DFT results

DFT (r2SCAN) predicts that TiRu6Ga5 in Cmmm has a reflectance (450 nm) of 48 %, a reflectance (550 nm) of 43 %, a reflectance (633 nm) of 36 % and a reflectance (650 nm) of 36 %.
r²SCAN+rVV10 gives La4Bi2PN2 in C2/m a reflectance (450 nm) of 33 %, a reflectance (550 nm) of 31 %, a reflectance (633 nm) of 28 % and a reflectance (650 nm) of 27 %.
r²SCAN+rVV10 gives Ca2IrAl in R3m a reflectance (450 nm) of 50 %, a reflectance (550 nm) of 43 %, a reflectance (633 nm) of 38 % and a reflectance (650 nm) of 40 %.
DFT (r2SCAN) predicts that Sr4LaAg5 in P4/mmm has a reflectance (450 nm) of 46 %, a reflectance (550 nm) of 43 %, a reflectance (633 nm) of 41 % and a reflectance (650 nm) of 43 %.
DFT (r2SCAN) predicts that Sc4IrAu2Zn in R-3m has a reflectance (450 nm) of 36 %, a reflectance (550 nm) of 42 %, a reflectance (633 nm) of 50 % and a reflectance (650 nm) of 51 %.
DFT (r2SCAN) predicts that Nb3V8Pt in R3m has a reflectance (450 nm) of 57 %, a reflectance (550 nm) of 62 %, a reflectance (633 nm) of 63 % and a reflectance (650 nm) of 62 %.
DFT (r2SCAN) predicts that HfCrB2 in Amm2 has a reflectance (450 nm) of 49 %, a reflectance (550 nm) of 48 %, a reflectance (633 nm) of 55 % and a reflectance (650 nm) of 56 %.
DFT (r2SCAN) predicts that La2IrPd in P21/m has a reflectance (450 nm) of 53 %, a reflectance (550 nm) of 54 %, a reflectance (633 nm) of 50 % and a reflectance (650 nm) of 50 %.
DFT (r2SCAN) predicts that Sc4NiPd3 in P4/mmm has a reflectance (450 nm) of 26 %, a reflectance (550 nm) of 40 %, a reflectance (633 nm) of 51 % and a reflectance (650 nm) of 53 %.
DFT (r2SCAN) gives YbAgSi in P-62m a reflectance (450 nm) of 45 %, a reflectance (550 nm) of 43 %, a reflectance (633 nm) of 42 % and a reflectance (650 nm) of 42 %.
DFT (r2SCAN) gives CaLaIrGe2 in C2/m a reflectance (450 nm) of 44 %, a reflectance (550 nm) of 41 %, a reflectance (633 nm) of 44 % and a reflectance (650 nm) of 45 %.
DFT (r2SCAN) predicts that Y7Sn3C2 in I4/mmm has a reflectance (450 nm) of 41 %, a reflectance (550 nm) of 45 %, a reflectance (633 nm) of 46 % and a reflectance (650 nm) of 46 %.